First-principles data

We ran HSE on TlIn₅GaO₉F₃ (space group P1) and found that its theoretical E_g^dir is 2.51 eV and its theoretical band-gap energy (incl. SOC) is 2.46 eV.